Calculated properties

LAK ΔSCF on r²SCAN geometries run on amorphous In-Ga-Zn oxide (In:Ga:Zn = 2:1:1), In atom (neighbours O at 2.09, 2.13, 2.15, 2.19 and 2.22 Å; H at 1.83 Å; nearest metal Zn at 2.85 Å; 1.83 Å from the defect) at interstitial H (charge -1; as H on metal; nearest metals In at 1.8 Å, In at 1.9 Å, Zn at 2.7 Å, Zn at 3.0 Å and In at 3.2 Å) (remark: not checked against measurements; a learned potential made the glass; usually not the lowest form at this charge; without the cell's charged background, about 0.2 eV higher per unit of positive charge) finished: ΔBE(In 3d) relative to the In mean in the defect-free film = -0.58 eV
r2SCAN meta-GGA run on interstitial Mg in amorphous Ru50Zr50, seeded in the largest open-volume sites and relaxed, site-averaged (remark: not checked against measurements; a learned potential made the glass) finished: solution energy referenced to bulk Mg = 0.49 eV
r²SCAN+rVV10 run on a-SiOₓ (x = 1.5, Si44O66 model), reaction Si-Si + H2 → Si-H + H-Si of one molecule with one Si-Si bond, one site selected for a low-lying transition state, d(Si–Si) = 2.36 Å, attacked Si with 2 O and 2 Si neighbors, leaving Si with 2 O and 2 Si, ∠ at the latter = 97°, 115° and 117° from this bond (remark: barely checked against measurements; the glass is a bond-switching model; other bonds change too; probably about 0.2 eV too low, to judge by coupled cluster on molecules; the highest of 2 saddles) finished: transition-state energy relative to the gas-phase molecule and pristine glass = 1.76 eV, ΔE‡ relative to the molecule's lowest minimum beside the bond = 1.43 eV
r2SCAN meta-GGA run on C diffusion along the coincidence interface of Ru(0001) with Si-terminated 3C-SiC(111), coincidence-site match of 4:3 surface cells, θ = 30°, SiC strain 1.4%, 1.4% (remark: this method missed its lab check; an idealized interface) finished: E_segr vs the solute in its ground-state site in bulk Ru (<0 = bound) = -0.64 eV
HSE06 ΔSCF on r²SCAN geometries run on wurtzite aluminum nitride, Zr–Ti defect pair (ZrAl–TiAl), charge -2, atom: Zr with 5 N at 2.09 to 2.62 Å and 1 Ti at 2.60 Å, part of the defect (remark: such values missed their lab check, which had only other elements) finished: Zr 3d XPS chemical shift vs. Zr on the Al site (q = +1) = -4.95 eV
PBEsol on HSE06 geometries run on tetragonal zirconium silicate in I41/amd, vacancy–F defect pair (VO–FO), charge -2, spin 1/2, about Cs symmetry, nucleus: Zr with 6 O at 2.11 to 2.33 Å and 1 F at 2.26 Å, 3.38 Å from the atom with the most spin (remark: hardly checked against measurements for such a metal; much of the isotropic part may be the PAW potential's error; the isotropic part is numerically unsure by about 3 MHz; the orbital term is left out, and may be large; the isotropic part lacks core polarization) finished: ⁹¹Zr isotropic hyperfine coupling constant = 12.8 MHz
r²SCAN ΔSCF on HSE06 geometries run on pseudomorphic Al0.25Ga0.75N/GaN(0001), N atom (bonded to 4 Ga at 1.91 to 1.99 Å; 2.3 Å from the defect's centre; 3.6 Å into the GaN from the interface at the N face (000-1) of GaN) at interstitial H (charge -1; 2.3 Å into the GaN from the interface at the N face (000-1) of GaN) in a stack (remark: atoms' shifts narrowly missed their lab check; one small model of the interface; the alloy is an ordered stand-in) finished: N 1s BE shift (reference: mean line position inside defect-free GaN) = -0.60 eV
r2SCAN meta-GGA run on cubic scandia in Ia-3, Sc-site Ru (RuSc), site 8a, first coordination shell 6 × O, average site–O distance 2.12 Å (remark: the spin is unsure) finished: number of unpaired electrons per defect of charge +4 = 1, number of unpaired electrons per defect of charge +3 = 2, number of unpaired electrons per defect of charge +2 = 3, number of unpaired electrons per defect of charge +1 = 2, number of unpaired electrons per defect of charge 0 = 1, number of unpaired electrons per defect of charge -1 = 0.0
HSE06-D3(BJ)//r²SCAN+rVV10 run on clean Si(111)-2×2 with adatoms, reaction AsCl3(g) → AsCl2* + Cl* (dissociative adsorption; AsCl2 goes to the Si rest atom and Cl to the Si adatom) at an adatom and the nearest rest atom (bare Si and bare Si), 1.54 nm² cell (remark: not checked against measurements) finished: binding energy before reaction (negative if bound) = -0.81 eV, reaction energy from separated reactants to product = -3.26 eV
r²SCAN + T-matrix and Boltzmann transport run on zinc-blende GaSb in F-43m, Hf on Ga's site, charge +1, no free-carrier scattering, 1e20 defects/cm³ (remark: this method missed its lab check on dopants that give free carriers; the defect's scattering is probably a little low) finished: lattice thermal conductivity κ_L at 300 K for a boundary mean free path of 20 nm = 3.30 W/m-K, lattice thermal conductivity κ_L at 300 K for a boundary mean free path of 100 nm = 6.13 W/m-K, lattice thermal conductivity κ_L at 300 K for a boundary mean free path of 1000 nm = 10.2 W/m-K
PBEsol ΔSCF on HSE06 geometries run on La-incorporated HfO2/SiO2 on Si(001), O atom (bonded to 2 Hf at 2.00 to 2.01 Å and 1 La at 2.32 Å; 4.9 Å from the defect's centre; 2.3 Å into the amorphous HfO2 from the SiO2/HfO2 interface nearest the channel's upper face) at an O vacancy with added H (charge +1; at the SiO2/HfO2 interface nearest the channel's upper face) in a stack (remark: atoms' shifts narrowly missed their lab check; one small model of the interface; includes a wider rearrangement of the stack; atoms move off their sites) finished: E_B(O 1s, with defect) − E_B(O 1s, same atom without defect) = 0.01 eV, O 1s binding-energy shift excluding final-state screening, vs. the same atom with no defect = 0.06 eV, screening part of the defect-induced O 1s core-level shift (same atom, with vs. without the defect) = -0.05 eV
G0W0 from r²SCAN + r²SCAN+rVV10 relaxation energies run on stibnite antimony sulfide, interstitial Ta atom (Ta_i) (remark: a lower state may be missing; spin-orbit coupling matters here, and is left out; less sure for a partly filled d or f shell; an unsure finite-size correction; not converged with the cell's size; not checked against measurements) finished: (5+/3+) transition level above the valence band = 1.03 eV
HSE06 hybrid DFT run on rutile tin dioxide, N–N defect pair (NO–NO), charge 0, spin 1, about C2h symmetry, nucleus: Sn with 6 O at 2.06 to 2.07 Å, 3.79 Å from the atom with the most spin, mean of 4 alike (remark: the isotropic part lacks core polarization) finished: a_iso(¹¹⁹Sn) = 6.51 MHz, A_dip(¹¹⁹Sn) (A∥ = A_iso + 2A_dip) = -0.57 MHz
GGA-PBEsol run on OH-functionalized 4H-SiC(0001) with one group per top-layer Si atom, band of the O-H stretch of hydrogen-bonded OH bonded to Hf and Si (one mode per cell) at the reacting site after the step O-H* + HfCl4 → O-HfCl3* + HCl, cell covering 1.0 square nanometres (remark: not checked against measurements; an idealized termination; the product may have lower forms) finished: per-cell infrared absorption intensity for light polarized normal to the surface = 11 km/mol
DD-PBE0 on HSE06 geometries run on HfSiO4 in I41/amd, B on Si's site next to F on O's site, charge -1, spin 1/2, about Cs symmetry, nucleus: O with 1 Si at 1.65 Å and 2 Hf at 2.08 to 2.25 Å, 2.85 Å from the atom with the most spin, mean of 2 alike (remark: this charge is never the stable one) finished: ¹⁷O isotropic hyperfine coupling constant = -49.9 MHz, anisotropic ¹⁷O hyperfine coupling constant b (A∥ = a + 2b) = -6.80 MHz, ¹⁷O quadrupole coupling constant = 3.05 MHz, site spin magnetisation (Voronoi-cell integration) = 0.053 electrons
r²SCAN+rVV10 run on isolated Ge adatom on the bare TiC(100) surface finished: nearest-neighbour distance to C at the preferred adsorption site = 1.89 Å, adsorption height at the most stable site, measured from the clean surface's topmost atom = 1.90 Å, atoms-in-molecules (AIM) charge at the lowest-energy site = 0.30 e, adatom local spin magnetic moment, magnitude, by Hirshfeld analysis at the energetically most favorable site = 0.00 Bohr magnetons